DFT results

| crystal | system | method | remark | IR intensity per cell from the dynamic dipole normal to the surface [km/mol] |
|---|---|---|---|---|
| α-cristobalite SiO2(101) with 4.9 single silanols per nm² | band of the Si-O stretch of O bonded to Ir and Si (one mode per cell) at the reacting site after the step O-H* + Ir(MeCp)(chd) → O-Ir(chd)* + MeCpH (chd = 1,3-cyclohexadiene), 1.6 nm² cell | r²SCAN+rVV10 | not checked against measurements; the product may have lower forms | 250 |